Q: What does LAK on r2SCAN geometries give for an In atom (bonded to 6 O; 3.30 Å from the defect) at interstitial H (charge -1; as a hydroxyl; nearest metals Ga at 2.3 Å, In at 2.7 Å, In at 2.8 Å, In at 2.9 Å and In at 3.1 Å) in a-InGaO (In:Ga = 3:1) (remark: such values missed their lab check, which had only other elements; a learned potential made the glass; metals trap two of the electrons, and in HSE06 such forms are almost never as stable as charge +1; includes a lasting rearrangement of the glass)?
A: The ¹¹⁵In NMR quadrupolar coupling parameter C_Q is 232 MHz.

Q: What does r2SCAN give for a Ga atom (neighbours O at 1.87, 1.87, 1.93, 1.93 and 2.09 Å; nearest metal Zn at 2.92 Å) in amorphous In-Ga-Zn-O (In:Ga:Zn = 3:1:1) (defect-free, quenched sample 7) (remark: not checked against measurements; a learned potential made the glass)?
A: The initial-state gallium 1s core-electron binding energy minus its mean value in the film without defects is -0.26 eV.

Q: What does detailed balance with unit sticking on r2SCAN+rVV10//rev-vdW-DF2 give for BH2N(C(CH3)(NCH(CH3)2))(CH(CH3)2) adsorbed on Co(0001) (remark: the same calculation in rev-vdW-DF2 missed its lab check on binding energies; a lower, chelated state may have been missed)?
A: The base-10 logarithm of the desorption rate constant in s⁻¹ at 400 °C is 0.3.

Task: estimate the LDA result for antipolar orthorhombic ZrO2 (space group Pbca) in which lanthanum substitutes for 6.25% of the cations and hydrogen for 3.12% of the anions (stress-free, one quasi-random Zr30La2O62H2 cell) (remark: not checked against measurements).
Answer: smallest pseudocubic lattice constant 5.018 Å, intermediate-length cell edge in the pseudocubic setting 5.067 Å and long-axis lattice parameter of the pseudocubic cell 5.230 Å

Task: estimate the LAK on r2SCAN geometries result for an In atom (bonded to 6 O; 3.32 Å from the defect) at interstitial H (charge -1; as H on metal; nearest metals Zn at 1.6 Å, Zn at 1.8 Å, Zn at 2.9 Å, In at 2.9 Å and In at 3.1 Å) in a-InZnO (In:Zn = 2:1) (remark: such values missed their lab check, which had only other elements; a learned potential made the glass; usually not the lowest form at this charge).
Answer: ¹¹⁵In NMR quadrupolar coupling parameter C_Q -184 MHz

Q: What does RPBE//r2SCAN+rVV10 give for initially adsorbate-free Si(111)-(2×2) with adatoms and rest atoms, bearing 5.9 adsorbed HF per nm² (1.53 nm² cell) (remark: a rebuilt layer, which a real surface needn't reach; r2SCAN+rVV10 missed its lab check on level shifts)?
A: The change in vacuum level on surface modification, aligned to the potential in the slab interior is 0.63 eV.

Task: estimate the rev-vdW-DF2 result for the reaction NiCp(NO)* → Ni(Cp)* + NO* on Al/Ni-terminated NiAl(110) precovered with 4.3 C2H5 per nm² (0.94 nm² cell) (remark: the barrier may be too high, as the path starts above the reactants' lowest state; the layer rearranges into a higher form than its reference, and a lower one may exist).
Answer: d(Ni–N) at the transition state for the bond being cleaved 2.56 Å, modulus of the imaginary harmonic frequency of the transition structure on a rigid slab 134 cm-1, q_Bader(ads) at the TS -1.82 e and ZPE correction to the forward barrier -0.05 eV

Task: estimate the ωB97M-V//ωB97X-D3(BJ) result for gaseous Ni(OH)(hfac)⁻ (doublet, anion of: (hexafluoroacetylacetonato)(hydroxo)nickel).
Answer: electronic energy of the S = 3/2 state relative to the S = 1/2 state 0.15 eV

Task: estimate the BEEF-vdW on rescaled rev-vdW-DF2 geometries result for a single iridium atom substituted into the ruthenium lattice 2.1 Å beneath the (0001) face (remark: the same calculation in rev-vdW-DF2 missed its lab check on pure metals).
Answer: energy to replace one ruthenium atom with iridium using the elemental solids as reservoirs -0.06 eV and solute segregation energy (zero at the corresponding site 4.2 Å deep, negative where this site is more stable) 0.17 eV

Task: estimate the ωB97M-V//ωB97X-D3(BJ) result for the gas-phase dissociation Pd(OH)(Me-amd) → Pd(Me-amd) + OH (Me-amd: N,N'-dimethylacetamidinato) (remark: not checked against measurements).
Answer: 0 K bond dissociation energy 2.85 eV

Task: estimate the r2SCAN+rVV10 result for the band of the O-H stretch of weakly hydrogen-bonded OH bonded to Si (one mode per cell) at the reacting site before the step O-SiMe3* + InMe3 → O-InMe2* + SiMe4 (earlier: SiMe3(NMe2) binds at O-H and loses NMe2 as HNMe2) on hydroxylated (101) face of α-cristobalite SiO2 with 4.9 OH nm⁻² present as single silanols (1.6 nm² cell).
Answer: mean bond length ⟨r⟩ of the stretching bonds 0.964 Å, Cartesian IFC between the bonded atoms in the bond direction 48.9 eV/Å² and hydrogen-bonded H···O separation 2.42 Å

Task: estimate the r2SCAN+rVV10 result for the band of the Al-O stretch of O bonded to three Al and Hf (mixed with the motion of the slab's own bonds; antisymmetric Al-O stretch of O bonded to two Al and Hf; one mode per cell) at the reacting site before the step HfCl3* → HfCl2* + Cl* (earlier: HfCl4 dissociates at its bond to Cl) on (0001)-oriented α-Al2O3 with a bare surface (1.4 nm² cell) (remark: not checked against measurements; other bonds also changed, which the equation doesn't show; less sure, as it couples to atoms that were held).
Answer: IR band intensity per simulation cell (electric field along the surface normal) 22 km/mol

Task: estimate the HSE06 (partly with r2SCAN force constants) + T-matrix and Boltzmann transport result for the B_Si defect in β-Si3N4 (neutral, 1 unpaired electron, averaged over directions) (remark: the same calculation in r2SCAN missed its lab check; leaves out scattering by the defect's spin or reorientation; this method makes the pure crystal's conductivity far too high).
Answer: lattice thermal conductivity at room temperature for a defect concentration of 1 × 10¹⁷ cm⁻³ 204 W/mK, phonon thermal conductivity at room temperature and a defect density of 1 × 10¹⁸ cm⁻³ 203 W/mK, phonon thermal conductivity at room temperature and a defect density of 1 × 10¹⁹ cm⁻³ 194 W/mK, lattice thermal conductivity at room temperature for a defect concentration of 1 × 10²⁰ cm⁻³ 149 W/mK and phonon thermal conductivity at room temperature and a defect density of 1 × 10²¹ cm⁻³ 76.9 W/mK

Q: What does optB86b-vdW give for a PtS2 monolayer on a polar CuBiP2S6 monolayer (√3×√3 on 1×1 cells, rotated by 30°, the polar layer strained to fit, the polar layer's dipole away from PtS2, which lies on its side without the Cu) (remark: not checked against measurements)?
A: The interlayer distance between facing atomic planes is 3.000 Å and the step in the planar-averaged electrostatic potential, upper vacuum minus lower is -0.470 V.

Task: estimate the G0W0@ωB97X-D3(BJ)//ωB97X-D3(BJ) result for gaseous HfCl3(NCO) (name: trichloro(isocyanato)hafnium) (remark: not checked against measurements).
Answer: negative of the energy of occupied level 13 relative to vacuum, counted from the highest, degenerate levels grouped 34.6 eV

Q: What does HSE06 on r2SCAN geometries give for an O atom (bonded to 2 In and 1 Zn at 1.93 to 2.13 Å) in a-InZnO (In:Zn = 5:1) (defect-free, quenched sample 5) (remark: such values missed their lab check; a learned potential made the glass)?
A: The electric quadrupole coupling constant C_Q of the O-17 nucleus is 5.49 MHz.